When Pt2Ni2GeSi3 (space group #6) (-1.5% [100] uniaxial strain) is calculated with DFT-PBE, the cell volume per atom is 14.1 A^3/atom.
When Cd2In3GaO8 (space group R-3m) is calculated with DFT-PBEsol (remark: doubtful), the harmonic mean of the directional hole effective masses is 1.516 m₀.
We ran DFT (LDA) on CeFeIrP2 (space group #119) (remark: doubtful) and found that its electronic DOS in a window of about ±0.2 eV centered on the Fermi energy is 1.011 states/eV per atom.
When InGa3Al2N6 (space group #146) ((0001) in-plane biaxial strain of +1.5%) is calculated with DFT-PBEsol, the a-axis length is 5.656 Å, the length of lattice vector c is 15.47 Å, the theoretical density is 5.371 g cm⁻³, the mean nearest-neighbour (NN) spacing is 1.944 Å, the minimum distance from Ga to its nearest neighbors is 1.959 Å and the longest Ga bond length in the first coordination shell is 2.011 Å.
When zinc-blende MgSe is calculated with MACE-MPA-0 (machine-learned potential) (remark: without LO-TO splitting), the maximum zone-center phonon frequency (no LO-TO splitting) is 252 1/cm.
We ran DFT-PBE on LiCuH2 (space group #166) (input structure in space group R-3m) and found that its theoretical density is 3.370 g cm⁻³, its mean nearest-neighbour (NN) spacing is 1.627 Å, its a-axis length is 2.933 Å, its length of lattice vector c is 14.38 Å and its d_min(Cu–any atom) is 1.536 Å.
We ran GW (G0W0@LDA) on GaBP2 (space group #156) and found that its calculated direct band gap is 1.805 eV.
When Ti6CN5 (space group C2/m) (+1.5% biaxial strain in the (001) plane) is calculated with DFT-PBE, the longest N bond length in the first coordination shell is 2.185 Å and the strain along the (001) plane normal is -0.822 %.
We ran DFT-PBEsol on CrMn2Si (space group #225) and found that its cell volume per atom is 10.6 A^3/atom.
We ran DFT-PBE on Cs2AgInCl6 double perovskite (external pressure of 1.5 GPa) (remark: doubtful) and found that its average electronic part of the relative permittivity is 3.786 and its directionally averaged long-wavelength refractive index is 1.946.
When zinc-blende BP (space group F-43m) (+2.4% biaxial strain in the (001) plane) is calculated with DFT-PBE, the static k value is 9.3. Experimentally, unstrained BP (zincblende, F-43m) has a static permittivity of 11 (300 K).
We ran rev-vdW-DF2 on MoSn2Se6 (space group #148) and found that its theoretical density is 6.099 g cm⁻³, its mean nearest-neighbour (NN) spacing is 2.599 Å, its a-axis length is 6.752 Å, its length of lattice vector c is 16.70 Å and its average of the 3 shortest interatomic distances from the Se site is 2.707 Å.